{"compound": "Ba₂SbVO₆", "space_group": "Pm, no. 6", "method": "DFT (r2SCAN)", "remark": "doubtful: it includes the strain energy of another functional's geometry", "heat of formation [eV/atom]": -2.4}
{"compound": "Ru₂Co₂NiSi₁₀", "space_group": "R3m, no. 160", "method": "DFT-PBEsol", "mean density of states in a window of roughly ±0.4 eV centred on E_F [states/eV per atom]": 0.343}
{"compound": "GaBN₂", "space_group": "R3m, no. 160", "method": "MS2", "heat of formation [eV/atom]": -0.4}
{"compound": "ZIS (ZnIn₂S₄)", "space_group": "Ama2, no. 40", "method": "DFT (LDA)", "remark": "doubtful: it includes the strain energy of another functional's geometry", "heat of formation [eV/atom]": -0.7}
{"compound": "SnSi4CGe4", "space_group": "Imm2", "method": "r²SCAN+rVV10", "mean density of states in a window of roughly ±0.2 eV centred on E_F [states/eV per atom]": 0.085}
{"compound": "TlNiO2F2", "space_group": "P21/m", "method": "PBE+U", "a-axis lattice constant [angstrom]": 5.886, "lattice constant b [angstrom]": 3.769, "c-axis lattice parameter [angstrom]": 6.851, "∠(a, c) of the conventional cell [°]": 103.6}
{"compound": "ScCo3P2", "space_group": "P6/mmm", "system": "+2.4% shear strain between [1-100] and [0001]", "method": "DFT-PBE", "average nearest-neighbour interatomic distance [angstrom]": 2.334, "shortest Sc nearest-neighbour distance [angstrom]": 2.893, "maximum distance from Sc to its first-shell neighbors [angstrom]": 3.429}
{"compound": "FeNiB", "space_group": "Fmmm", "method": "WC", "magnetization M [μB per atom]": 0.6}
{"compound": "CsPbI₂Br perovskite", "space_group": "P4/mmm, no. 123", "method": "DFT-PBE", "remark": "doubtful: it includes the strain energy of another functional's geometry", "heat of formation [eV/atom]": -1.2}
{"compound": "Ag₅CuSn₂", "space_group": "Pmm2, no. 25", "system": "uniaxial strain ε = +0.5% along [010]", "method": "PW91", "mean density of states in a window of roughly ±0.2 eV centred on E_F [states/eV per atom]": 0.284}
{"compound": "LaZn₂Pt₃", "space_group": "Cmmm, no. 65", "system": "uniaxial strain ε = +1.6% along [010]", "method": "PET-OMat-S (machine-learned potential)", "elastic strain energy [meV atom⁻¹]": 1.238, "uniaxial stress (+ tensile, − compressive) [GPa]": 1.345}
{"compound": "Si₆C₅Ge", "space_group": "Cm, no. 8", "system": "(010)-plane biaxial strain: -1.5%", "method": "DFT-PBEsol", "cell volume per atom [Å3/atom]": 11}